1. Pt_2 on hydroxylated m-HfO₂(1̄11) (2.3 terminal and 2.3 bridging OH groups per nm²), lowest-energy isomer identified, without surface reaction: HSE06+D3(BJ)//r2SCAN+rVV10 (remark: the same calculation in r2SCAN+rVV10 missed its lab check; rests on an intact structure that is metastable against reacting with the surface) binding energy per atom relative to isolated adatoms (positive = bound) -0.41 eV, energy to remove one atom from the cluster as an isolated adatom -0.81 eV, per-atom atomization energy of the supported cluster, to free atoms and the bare surface 3.12 eV